First-principles data

Crystal, Symmetry, Case, Method, Remark, Result, measured
MoReP2Cl2, Cm, (100) plane strained biaxially by -3%, DFT-PBE, -, D(E) averaged from about 0.2 eV below to about 0.2 eV above E_F 0.485 states/eV per atom, -
PdReS4, Imma, -, DFT-PBEsol, -, E_f -0.25 eV per atom, -
RhAg4, I4/m, -, SevenNet-0 (machine-learned potential), -, compression modulus 103 GPa, -
InAl5N6, P3m1, +1.8% shear strain between [1-100] and [11-20], PET-MAD-S 1.6 (machine-learned potential), -, strain-induced change in total energy 1.261 meV/atom; σ_shear 2.004 GPa, -
ZrSnS4, -, "2D sheet, fixed ZrSnSe4 cell", DFT-HSE06, -, calculated E_g^dir 1.690 eV, -
NbO2, C2/m, (100) plane strained biaxially by +2.4%, r2SCAN+rVV10, -, calculated band gap 0.00 eV, unstrained NbO2 (I41/a): band gap = 0.88 eV
TiTaSi2, Pmmm, -, SCAN, -, V/N 15.0 A^3/atom, -
SnSb2Te4, R-3m, -, r2SCAN+rVV10, doubtful: it includes the strain energy of another functional's geometry, E_f -0.17 eV per atom, "formation enthalpy = -0.2126 eV/atom (298 K, EMF measurements)"